Crystal & Symmetry & Theory & Result \\
\hline
Ca3La3Ni4 & Amm2, no. 38 & r2SCAN meta-GGA & elastic tensor component C11 60.3 GPa; elastic tensor component C12 32.2 GPa; elastic tensor component C13 34.0 GPa; elastic tensor component C22 68.4 GPa; elastic tensor component C23 25.8 GPa; elastic tensor component C33 51.1 GPa \\
Ag2MnF5 & C2/c & r2SCAN+U & elastic tensor component C11 77.7 GPa; elastic tensor component C12 32.9 GPa; elastic tensor component C13 47.1 GPa; elastic tensor component C22 90.4 GPa; elastic tensor component C23 59.6 GPa; elastic tensor component C33 104 GPa \\
Magnéli phase O11Ti6 & P-1, no. 2 & r2SCAN+U & elastic tensor component C11 311 GPa; elastic tensor component C12 135 GPa; elastic tensor component C13 150 GPa; elastic tensor component C22 345 GPa; elastic tensor component C23 122 GPa; elastic tensor component C33 333 GPa \\
Co2PdS12Ta4 & C2/m, no. 12 & r2SCAN+rVV10 & elastic tensor component C11 43.6 GPa; elastic tensor component C12 14.7 GPa; elastic tensor component C13 17.0 GPa; elastic tensor component C22 197 GPa; elastic tensor component C23 20.9 GPa; elastic tensor component C33 146 GPa \\
C6Hf5Ti & C2/m, no. 12 & r2SCAN meta-GGA & elastic tensor component C11 498 GPa; elastic tensor component C12 117 GPa; elastic tensor component C13 121 GPa; elastic tensor component C22 497 GPa; elastic tensor component C23 121 GPa; elastic tensor component C33 494 GPa \\
Rb2S4TiZn & Fddd, no. 70 & r2SCAN+rVV10 & elastic tensor component C11 78.9 GPa; elastic tensor component C12 12.5 GPa; elastic tensor component C13 10.2 GPa; elastic tensor component C22 28.3 GPa; elastic tensor component C23 11.6 GPa; elastic tensor component C33 32.7 GPa \\
BaCa2Te3 & P-3m1, no. 164 & r2SCAN+rVV10 & elastic tensor component C11 65.9 GPa; elastic tensor component C12 20.2 GPa; elastic tensor component C13 27.0 GPa; elastic tensor component C33 62.9 GPa; elastic tensor component C44 31.2 GPa; elastic tensor component C14 9.8 GPa \\
MnPd2Zn & Pmmm & r2SCAN meta-GGA & elastic tensor component C11 238 GPa; elastic tensor component C12 130 GPa; elastic tensor component C13 78.5 GPa; elastic tensor component C22 195 GPa; elastic tensor component C23 134 GPa; elastic tensor component C33 238 GPa \\